First-principles data

rhombohedral Pb3Ta4O13 [R3m], Tl_{Pb} by r²SCAN, against HSE06's band edges => donor ionization energy 3.10 eV, EA − EV 1.19 eV, trap depth of the deepest defect level, relative to the nearest band edge 1.19 eV